Compound, Space group, Method, Superconducting critical temperature Tc (anisotropic Migdal–Eliashberg) [K]
HgY3Te2, Immm, anisotropic Eliashberg theory in PBEsol, 0.0
PdCaSi, P21/c, anisotropic Eliashberg theory in PBEsol, 0.7
La4Cu, I4/m, anisotropic Eliashberg theory in PBEsol, 7.0
Ir3PrB2, P6/mmm, anisotropic Eliashberg theory in PBEsol, 5.0